We ran DFT-HSE06 on CoPt2AgAl4 [Pmmm] (remark: doubtful: it relaxed to a cell whose proportions differ from the given one's by over 8%) and found that its formation energy is -0.7 eV/atom.
We ran RPA@r²SCAN on LaN2 [Fm-3m] and found that its formation energy is 0.4 eV/atom.
We ran rVV10 on InTe2 [Pa-3] and found that its formation energy is -0.1 eV/atom.
We ran DFT (LDA) on Sb4TeSe3I4 [P3m1] and found that its formation energy is -0.4 eV/atom.
When Hf2NbTl [Cmcm] is calculated with DFT (LDA) (remark: doubtful: it includes the strain energy of another functional's geometry), the formation energy is 0.0 eV/atom.
When Mg4ZrAg5 [P4/mmm] is calculated with DFT-PBEsol, the formation energy is -0.2 eV/atom.
We ran SCAN on V3GaO8 [Cm] (spins ferromagnetic) (remark: doubtful: it includes the strain energy of another functional's geometry) and found that its formation energy is -2.5 eV/atom.
When ScMnGe [Pnma] is calculated with AM05 (remark: not the ground state), the formation energy is -0.6 eV/atom.
We ran SevenNet-l3i5 (machine-learned potential) on Ti2Fe [Fd-3m] and found that its formation energy is -0.3 eV/atom.
We ran DFT-PBEsol on LaScRh2Te2 [P-4m2] and found that its formation energy is -1.1 eV/atom.
When C10H10F6IN2P [C2/m] is calculated with r²SCAN+rVV10+SOC, the formation energy is -0.7 eV/atom.
We ran DFT-HSE06 on MgLaYAl [P-43m] (remark: doubtful: it includes the strain energy of another functional's geometry) and found that its formation energy is -0.3 eV/atom.
When SnCdS2 [P-3m1] is calculated with RPA@r²SCAN (remark: doubtful: it includes the strain energy of another functional's geometry), the formation energy is -0.6 eV/atom.
We ran DFT-PBEsol on Ir2Cu5 [R-3m] and found that its formation energy is 0.1 eV/atom.
When Rb5AgO2Te [P4/mmm] is calculated with DFT-PBEsol, the formation energy is -1.0 eV/atom.
When V2Pb [I4/mmm] is calculated with DFT (LDA) (remark: doubtful: it includes the strain energy of another functional's geometry), the formation energy is 0.2 eV/atom.
When Y2ScMo9 [R-3m] is calculated with DFT-PBEsol, the formation energy is 0.2 eV/atom.
When Pt3Al5 [C2/m] is calculated with optPBE-vdW, the formation energy is -0.7 eV/atom.
We ran RPA@PBEsol on Co2AlSi [Fm-3m] (spins ferromagnetic) (remark: doubtful: it includes the strain energy of another functional's geometry) and found that its formation energy is -0.4 eV/atom.
We ran DFT-PBEsol on Ta8CP3 [P422] and found that its formation energy is -0.5 eV/atom.
When In4Al3As6Sb [R3m] is calculated with PET-OMAD-S (machine-learned potential), the formation energy is -0.2 eV/atom.
When Y4CuZn [P4/mmm] is calculated with AM05 (remark: doubtful: it includes the strain energy of another functional's geometry), the formation energy is -0.1 eV/atom.
When ZnHfO3 [R-3c] is calculated with MACE-MPA-0 (machine-learned potential), the formation energy is -2.8 eV/atom.
We ran DFT-r2SCAN on BaSnS3 [Cmcm] and found that its formation energy is -1.3 eV/atom.
We ran PET-OMAD-S (machine-learned potential) on ScAuHg [P4/mmm] and found that its formation energy is -0.6 eV/atom.
We ran MACE-MPA-0 (machine-learned potential) on TiNi6P [P4/mmm] and found that its formation energy is -0.4 eV/atom.
We ran DFT-r2SCAN on ordered Ba0.75Sr0.25O [Cmmm] and found that its formation energy is -2.8 eV/atom.
We ran DFT-r2SCAN on Hg3SSe2 [P3m1] and found that its formation energy is -0.2 eV/atom.
When C16H11ISe [P1] is calculated with r²SCAN+D3(BJ), the formation energy is 0.0 eV/atom.
When C12H10P2Te2 [P1] is calculated with rVV10 (remark: doubtful: it relaxed to a cell whose proportions differ from the given one's by over 8%), the formation energy is 0.1 eV/atom.
When Ir4Zn5 [I4/mmm] is calculated with PET-OMat-S (machine-learned potential), the formation energy is 0.0 eV/atom.
We ran DFT-PBEsol on MgMnCoPt [P-42m] and found that its formation energy is -0.2 eV/atom.